{"formula": "underdense amorphous InGaZnO4 of density 5.24 g/cm³", "case": "Zn atom (neighbours O at 1.93, 2.06, 2.18 and 2.30 Å; H at 1.78 Å; nearest metal Zn at 2.82 Å; 1.78 Å from the defect) at an O vacancy holding one H (charge 0; as H on metal; the missing O was bonded to 1 Ga and 2 Zn; nearest metals Ga at 1.8 Å, Zn at 1.9 Å, Zn at 2.1 Å, Zn at 2.8 Å and Zn at 3.8 Å)", "xc": "LAK on r2SCAN geometries", "remark": "not checked against measurements; a learned potential made the glass; it may ionize in a larger cell; the isotropic part lacks core polarization; this form is never the stable one in HSE06", "Fermi contact term a_iso for ⁶⁷Zn [MHz]": 53.4, "principal ⁶⁷Zn HFCC (smallest in magnitude) [MHz]": 50.6, "⁶⁷Zn hyperfine tensor eigenvalue of second-largest magnitude [MHz]": 51.2, "⁶⁷Zn hyperfine coupling Azz (largest-magnitude principal value) [MHz]": 58.5}